* reaction Cu(acac)2* → Cu(CH3C(O)CHC(CH2)O)(acac)* + H* on Al-terminated θ-CuAl2(001) precovered with 15.9 Al per nm², 1.83 nm² cell, acac: acetylacetonate: harmonic transition-state theory on RPBE//rev-vdW-DF2 (remark: may be too fast, as any rise to the separated fragments isn't counted) log10 γ at 300 °C, γ = reaction probability per gas-surface collision 0.0
* the reaction CH3CH2OH* → CH3CHOH* + H* on Ru(0001) precovered with 1.3 PhEt per nm², 1.59 nm² cell, PhEt: ethylbenzene: harmonic transition-state theory on RPBE//rev-vdW-DF2 (remark: any barrier to entering the layer is left out) log10 of the reactive sticking probability at 300 °C, assuming no blocking by the layer -15.7
* fragmentation of surface-bound Al(iPr-amd)I2 into AlI2 and iPr-amd adsorbates on the (110) face of CoAl (Al/Co-terminated), iPr-amd: N,N'-diisopropylacetamidinate: harmonic transition-state theory on RPBE//rev-vdW-DF2 (remark: only an estimate, as no saddle converged; further bonds break past the saddle) log10 γ at 300 °C, γ = reaction probability per gas-surface collision -29.9
* MoO2Br2* → MoOBr2* + O* on Mo(110) with 6.2 × 10¹⁴ O atoms/cm² present beforehand, surface cell area 1.12 nm²: harmonic transition-state theory on rev-vdW-DF2 (remark: this method missed its lab check on clean surfaces' barriers; the layer rearranges into a higher form than its reference, and a lower one may exist; may be too fast, as any rise to the separated fragments isn't counted) log10 of the reactive sticking probability at 300 °C, assuming no blocking by the layer 0.0